Simulation summary

DD-PBE0 on HSE06 geometries predicts that C in an interstitial position in corundum (Al2O3) (charge +1, spin 1/2, about C1 symmetry, nucleus: Al with 5 O at 1.80 to 2.06 Å and 1 C at 1.86 Å, 1.86 Å from the atom with the most spin) (remark: this charge is never the stable one) has a quadrupole coupling eQVzz/h of ²⁷Al of -19.5 MHz and a net spin on the atom (in its Voronoi cell) of 0.006 electrons.

r²SCAN on HSE06 geometries predicts that an aluminum–nitrogen divacancy in wurtzite AlN (charge -1, spin 1/2, about Cs symmetry, nucleus: Al with 4 N at 1.85 to 1.91 Å, 3.03 Å from the atom with the most spin, mean of 2 alike) has a quadrupole coupling eQVzz/h of ²⁷Al of -3.31 MHz and a net spin on the atom (in its Voronoi cell) of 0.005 electrons.